First-principles data

Measurements on CuSe (Cmcm) find a formation enthalpy of -36.8 kJ/mol (β, 298 K). orthorhombic copper(II) selenide was studied in PBE, where its formation energy per atom equals -0.13 eV/atom.